{"compound": "Si", "space_group": "Fd-3m", "system": "ordered alloy with Ga on 1 of 16 Si sites, neutral Si15Ga cell of symmetry F-43m", "method": "PBEsol", "average cell edge a reduced to the host unit cell [Å]": 5.451}
{"compound": "GaAs", "space_group": "F-43m", "system": "ordered alloy with Y on 1 of 8 Ga sites, neutral Ga7YAs8 cell of symmetry F-43m", "method": "r2SCAN", "average cell edge a reduced to the host unit cell [Å]": 5.791, "(V_alloy − V_host) per Y atom [Å^3]": 23.8}
{"compound": "InP (indium monophosphide)", "space_group": "#216", "system": "ordered Ga-for-In substitution (1 per 8 In sites), neutral In7GaP8 cell of symmetry F-43m", "method": "RPBE", "average cell edge a reduced to the host unit cell [Å]": 5.961}
{"compound": "C (carbon)", "space_group": "#227", "system": "ordered Ga-for-C substitution (1 per 16 C sites), neutral C15Ga cell of symmetry F-43m", "method": "RPBE", "average cell edge a reduced to the host unit cell [Å]": 3.744}
{"compound": "AlN (aluminium nitride)", "space_group": "#186", "system": "ordered Mn-for-Al substitution (1 per 8 Al sites), wurtzite structure, neutral Al7MnN8 cell of symmetry P3m1", "method": "PBEsol", "average cell edge a reduced to the host unit cell [Å]": 3.134, "average c-axis length normalized to the host unit cell [Å]": 4.977}